Simulation summary

Crystal & Space group & Theory & B$_{0}$ [GPa] \\
\hline
tetragonal Na$_{3}$Mg$_{4}$Y & P4/mmm, #123 & GGA-PBEsol & 21 \\